* GeSb2Se4 (R3m, no. 160): rev-vdW-DF2 lattice constant a 4.022 Å, lattice constant c 38.97 Å, density 5.768 g/cm³, mean distance to the nearest neighbour 2.793 Å, mean spacing of the layers 12.99 Å
* Zn2SO (P4/mmm): GGA-PBEsol lattice constant a 3.350 Å, lattice constant c 4.585 Å, density 5.770 g/cm³, mean distance to the nearest neighbour 2.292 Å, shortest distance between two atoms 2.292 Å
* Cd3Zn3S5Se (P3m1, no. 156), Br incorporated on the S sublattice (Br_S) (site 3 of 5), 1/15 substitution: GGA-PBEsol lattice constant a 3.989 Å, lattice constant c 19.98 Å, mean distance from the doped site to its 4 nearest neighbours 2.804 Å, change in volume per atom 2.069 %
* Al4SbPAs2 (Pm): GGA-PBEsol lattice constant a 7.033 Å, lattice constant b 4.060 Å, lattice constant c 7.041 Å
* niobium nitride NbN (I41md, no. 109), Ge incorporated on the N sublattice (Ge_N), 5.56% Ge doping: DFT-LDA lattice constant a 2.901 Å, lattice constant c 10.31 Å, mean distance from the doped site to its 6 nearest neighbours 2.373 Å, change in volume per atom 3.269 %
* SnSi5C6 (P3m1, no. 156): GGA-PBEsol lattice constant a 3.160 Å, lattice constant c 15.58 Å
* SiGe (Amm2, no. 38), (100) biaxial strain ε = -1.2% (a {110} plane of the underlying cubic structure): GGA-PBE lattice constant a 3.997 Å, lattice constant b 7.839 Å, lattice constant c 11.08 Å
* CaFeP2O7 (P-1, no. 2): GGA-PBEsol lattice constant a 6.435 Å, lattice constant b 6.455 Å, lattice constant c 6.592 Å